Computed values

breyite (CaSiO$_{3}$) (space group #2) by r2SCAN -> ΔE$_{f}$ -3.26 eV/atom; vs experimental value: formation enthalpy = -378.6 kcal/mol, or -3.284 eV/atom (β (wollastonite), 298 K)
Lu$_{2}$Ge$_{2}$O$_{7}$ (space group #2), O$_{\mathrm{i}}$ center, under the most favorable growth conditions for the defect by r²SCAN with HSE06 band edges (remark: further charges may be stable) -> formation energy at the VBM for charge state 0 2.01 eV, formation energy at the VBM for charge state -1 3.71 eV, formation energy at the VBM for charge state -2 5.61 eV
HfNiIrAl (space group #216), (111)-oriented surface, terminated by Hf over Ir by r2SCAN -> workfunction 2.85 eV
ZnCN$_{2}$ (space group #122), (310)-oriented surface, terminated by Zn over N by r2SCAN -> outward relaxation of surface Zn atoms relative to the slab center -0.69 angstrom
SiB$_{3}$ (space group #74), Al$_{\mathrm{Si}}$ center, Wyckoff site 8h, x = 0, y = 0.15, z = 0.0, growth conditions giving the lowest defect formation energy by r²SCAN with HSE06 band edges (remark: further charges may be stable) -> formation energy at the VBM for charge state 0 1.23 eV, formation energy at the VBM for charge state -1 2.45 eV
chalcopyrite AgAlSe$_{2}$, F$_{\mathrm{Se}}$ center by r²SCAN with HSE06 band edges -> E$_{ZPL}$ (hole capture, initial charge -1) 1.18 eV, relaxation energy for hole capture in charge state -1 0.45 eV, mean energy of the phonons coupled to hole capture by a centre of charge -1 22 meV, lower-bound Huang-Rhys factor for capture of a hole by the defect with charge -1 20.4, classical barrier ΔE$_{b}$ for non-radiative hole capture in the -1 charge state 0.29 eV, peak photon energy emitted if hole capture by the -1 charge state is radiative 0.72 eV
Y$_{4}$RhAl (space group #216), pair of Al_Rh and Rh_Al antisite defects, charge: 0 by r2SCAN -> energy required to interchange two atoms on nearby lattice sites 1.39 eV
Bi$_{2}$AlSe$_{2}$BrCl$_{4}$ (space group #2), (001)-oriented surface, terminated by a half-occupied layer of Cl over Al, 2 Cl, a half-occupied layer of Cl and Se by r²SCAN+rVV10 -> cleavage energy per unit area 30.1 meV Å⁻², mean tensile surface stress (τ$_{11}$ + τ$_{22}$)/2 0.1 N/m
KGaBr$_{4}$ (space group #161), (11$\bar{2}$0)-oriented surface, terminated by a half-occupied layer of Br over a half-occupied layer of Br and K by r²SCAN+rVV10 -> γ$_{surf}$ 0.13 J/m^2
GdBi$_{2}$O$_{4}$I (space group #123), (001)-oriented surface, terminated by a half-occupied layer of I over Bi by r2SCAN -> outward relaxation of surface I atoms relative to the slab center -0.18 angstrom
Ga$_{0.933}$Mn$_{0.067}$Sb (space group #216), chemically disordered alloy by r²SCAN+rVV10 -> mean atomic volume 28.5 Å³ per atom
zinc-blende GaAs (space group #216), In$_{\mathrm{Ga}}$-Te$_{\mathrm{As}}$ pair by HSE06 -> pair binding energy for Fermi energy at the valence band edge (positive if bound) -0.01 eV, pair binding energy for Fermi energy at mid-gap (positive if bound) -0.01 eV, pair binding energy for Fermi energy at the conduction band edge (positive if bound) -0.01 eV, pair binding energy for neutral pair from neutral constituents (positive if bound) -0.01 eV